Computed values

Formula, Symmetry, Case, Theory, Remark, Result
tetragonal Ba2Ti5O9, No. 123, "neutral vacant O site (site 3 of 4), 32-site supercell, all Δμ = 0 relative to the elemental phases", HSE, doubtful: it includes the strain energy of another functional's geometry, E_form 5.46 eV
PtSnMoS6, P312, -, LDA, doubtful: it includes the strain energy of another functional's geometry, enthalpy of formation -0.51 eV/atom